| formula | symmetry | case | method | remark | result |
|---|---|---|---|---|---|
| orthorhombic Re₅Ga | #65 | (100)-plane biaxial strain: +1.5% | MS-PBEl | - | N(E) within ~0.2 eV of EF 0.981 states/eV per atom |
| monoclinic Ta₆O | #12 | - | r²SCAN | - | unit cell dimension a 4.877 Å; cell parameter along the b axis 9.642 Å; unit cell dimension c 4.869 Å; density ρ 16.06 g/cm³; mean distance to the closest neighbouring atom 2.172 Å; β angle of the conventional unit cell 95.75 deg |
| orthorhombic Rb₂TlI₃ | #71 | (001) biaxial strain, ε∥ = +1.5%, ε⊥ = 0 | DFT-LDA | - | lowest optical phonon frequency at Γ (imaginary shown as negative) 21.50 cm-1 |
| V3Ta2NbC6 | P-3m1 | - | mBEEF | doubtful: it includes the strain energy of another functional's geometry | formation energy from the elements -0.50 eV atom⁻¹ |
| TaGa2Al3 | P-4m2 | - | r²SCAN | - | N(E) within ~0.2 eV of EF 0.438 states/eV per atom |
| TaPd2 | Immm | - | HSE | - | computed band gap Eg 0.00 eV |
| monoclinic ZnY₂F₈ | #12 | - | GGA-PBEsol | without LO-TO splitting | maximum zone-center phonon frequency (no LO-TO splitting) 573 cm-1 |
| Pb4SnTe5 | Immm | - | r²SCAN | - | formation energy from the elements -0.46 eV atom⁻¹ |
| tetragonal Ca₂AlNbO₆ | #87 | - | SevenNet-l3i5 (machine-learned potential) | - | cell volume per atom 11.5 Å³ per atom |
| trigonal HfSnS₂Te₂ | #156 | - | rVV10 | - | N(E) within ~0.2 eV of EF 0.229 states/eV per atom; Hill-averaged shear modulus GH 16.04 GPa; Young's modulus (Voigt–Reuss–Hill average) 41.30 GPa; second-order elastic constant C11 77.87 GPa; second-order elastic constant C12 26.01 GPa; second-order elastic constant C13 15.33 GPa |
| tetragonal Al₂TeSe₄ | #87 | - | HSE | - | computed band gap Eg 2.13 eV |
| BaPbBO3Br | P3 | - | DFT-LDA | - | cell volume per atom 21.1 Å³ per atom |
| trigonal NbMoS₃Se | #156 | - | HSE06+D3(BJ) | - | cell volume per atom 17.9 Å³ per atom |
| cubic Mg₆SnPbNF | #216 | - | revTPSS | - | formation energy from the elements -0.73 eV atom⁻¹ |
| V2MoZn | P4/nmm | - | r²SCAN+D3(BJ) | - | magnetization M 0.26 μB/atom |
| SiSSe | C2/m | at 4 GPa | r²SCAN+D4 | - | computed band gap Eg 2.11 eV |